r²SCAN predicts that FeRu4Ga3 (space group P4/mmm) has a principal EFG component Vzz at the Fe site of 1.18 ×10²¹ V/m² and a ηQ(Fe) of 0.54.
r2SCAN+rVV10 gives Sr(XeF2)3(PF6)2 (space group C2/m) a mean net atomic charge of Sr from Bader analysis of 1.77 e, a mean net atomic charge of P from Bader analysis of 3.99 e, a mean net atomic charge of Xe from Bader analysis of 1.30 e and a mean net atomic charge of F from Bader analysis of -0.76 e.